According to r²SCAN-D4//ωB97X-D3(BJ), the gas-phase dissociative electron attachment e⁻ + PMe2(NEt2) → PMe(NEt2) + CH3⁻ (remark: not checked against measurements) has a thermochemical threshold energy at 0 K of 2.76 eV. According to B2GP-PLYP-D3(BJ)//ωB97X-D3(BJ), the gas-phase dissociative ionization e⁻ + Hdmamp → CH2NMe2 + (CH3)2COH⁺ + 2 e⁻ (parent molecule: 1-dimethylamino-2-methyl-2-propanol) (remark: this method's mean absolute error is over its lab check's limit) has a thermochemical threshold energy at 0 K of 9.24 eV. According to ωB97M-V//ωB97X-D3(BJ), the gas-phase DEA reaction SiOClBr + e⁻ → SiOBr + Cl⁻ (remark: not checked against measurements) has a thermochemical threshold energy at 0 K of 0.69 eV. At the PBE0-D3(BJ)//ωB97X-D3(BJ) level, the gas-phase dissociative electron attachment e⁻ + RhMe(CO) → Rh(CO) + CH3⁻ (remark: not checked against measurements) shows a thermochemical threshold energy at 0 K of 2.34 eV. According to CCSD(T)//ωB97X-D3(BJ), the gas-phase DEA reaction SeOBr + e⁻ → SeBr + O⁻ (remark: not checked against measurements) has a thermochemical threshold energy at 0 K of 2.43 eV. According to ωB97M-V//ωB97X-D3(BJ), the gas-phase dissociative electron attachment e⁻ + Ge(CH2tBu)Cl3 → Ge(CH2tBu)Cl2 + Cl⁻ (remark: not checked against measurements) has a thermochemical threshold energy at 0 K of 0.38 eV. According to CCSD(T)//ωB97X-D3(BJ), the gas-phase dissociative electron attachment e⁻ + SiCpH → SiH⁻ + Cp (remark: not checked against measurements) has a thermochemical threshold energy at 0 K of 1.83 eV. According to r²SCAN-D4//ωB97X-D3(BJ), the gas-phase ion-pair formation e⁻ + CrO2H(OiPr) → CrO2H⁻ + OiPr⁺ (rearranged) + e⁻ (remark: not checked against measurements; the double hybrid and the other functionals disagree) has a thermochemical threshold energy at 0 K of 6.83 eV. At the B2GP-PLYP-D3(BJ)//ωB97X-D3(BJ) level, the gas-phase dissociative electron attachment e⁻ + ZnCl2(CO) → ZnCl(CO)⁻ + Cl (remark: not checked against measurements) shows a thermochemical threshold energy at 0 K of 2.29 eV. At the r²SCAN-D4//ωB97X-D3(BJ) level, the gas-phase dissociative ionization e⁻ + Fe(CO)4(PH3) → Fe(CO)3(PH3) + CO⁺ + 2 e⁻ (remark: not checked against measurements; the double hybrid and the other functionals disagree; a ground state's spin is unsure) shows a thermochemical threshold energy at 0 K of 15.72 eV. According to r²SCAN-D4//ωB97X-D3(BJ), the gas-phase dissociative ionization e⁻ + AlMe2(OCH2CF3) → AlMe(OCH2CF3) + CH3⁺ + 2 e⁻ (remark: not checked against measurements) has a thermochemical threshold energy at 0 K of 13.43 eV. At the B2GP-PLYP-D3(BJ)//ωB97X-D3(BJ) level, the reaction SiHI₂(g) + e⁻ → SiI₂⁺(g) + H⁻(g) + e⁻ (remark: not checked against measurements) shows a thermochemical threshold energy at 0 K of 10.16 eV.